Computed values

DLPNO-CCSD(T)/CBS//B3LYP-D4 plus ωB97M-V/SMD solvation predicts that H2O2 + Al(OH)2(OAlCl2(H2O))(H2O) → AlCl2(OOH)(H2O) + Al(OH)3(H2O) in aqueous solution (1 molar in pure water, molecules treated as undissociated, explicit solvent omitted) (remark: checked against only a few measurements) has a Gibbs free energy of reaction at 25 °C of 54.4 kJ mol⁻¹.
LC-ωPBE-D3(BJ)/SMD//B3LYP-D4 gives the aqueous reaction H2O2 + Zn(OH)(TeH)(H2O)2 → H2O + Zn(OH)(OTeH)(H2O)2 (undissociated molecules at 1 mol/L in pure water, no explicit solvent) (remark: checked against only a few measurements) a Gibbs free energy of reaction at 25 °C of -184.0 kJ mol⁻¹.